| compound | case | method | remark | (+/−) defect level below the bottom of the conduction band [eV] |
|---|---|---|---|---|
| nitrogen-on-oxygen substitutional defect in InGaZnO4 (amorphous, 270 K/ps cooling) | at an O site originally bonded to Zn at 1.93 Å, In at 2.06 Å, In at 2.13 Å | r2SCAN meta-GGA | a learned potential made the glass; not checked against measurements, and a related check on crystals missed; the RPA puts such levels lower in energy; one site in one model; includes a lasting rearrangement of the glass | 0.25 |